Simulation summary

formula, system, method, remark, forward barrier from an intermediate state [eV], apparent barrier referenced to separated reactants [eV], reverse reaction barrier [eV], "Ea,overall (largest energy increase from any state to a later one) [eV]"
SiO2(101) surface (α-cristobalite) bearing 4.9 OH/nm² as single silanols, "reaction O-Hf(MeCp)2(OMe)* + O3 → O-Hf(MeCp)(OMe)(MeCpO3)* (oxidant's insertion; following O-H* + Hf(MeCp)2Me(OMe) → O-Hf(MeCp)2(OMe)* + CH4; the grafted Hf is bonded to one O of the surface), 1.63 nm² simulation cell", HSE06-D3(BJ)//r2SCAN+rVV10, not checked against measurements; one determinant describes ozone poorly, 0.09, -0.17, 0.87, 0.09